1. otherwise H-covered Si(001)-2×1 with rebonded SB steps, reaction Ge2H6(g) → GeH3* + GeH3* (dissociative adsorption) at two neighbouring rebonded atoms at a step's foot (bare Si and bare Si), 4.73 nm² cell: r2SCAN+rVV10 ZPE correction to the activation barrier, relative to the adsorbed state -0.04 eV, change in the transition-state energy on including ZPE, versus separated reactants -0.05 eV, ZPE correction to the adsorption energy of the unreacted adsorbed state -0.01 eV